Simulation summary

cubic Ag₃CuI₄ (P4̄3m, cubic) was studied in HSE06, where its computed direct gap Eg^dir equals 2.43 eV, its mass density equals 5.44 g/cm³ and its ΔE vs. competing phases equals 6 meV/atom.
Within r2SCAN, tetragonal Sr₂MgMn₂As₂O₂ (I4/mmm, tetragonal) is found to have a computed direct gap Eg^dir of 1.09 eV.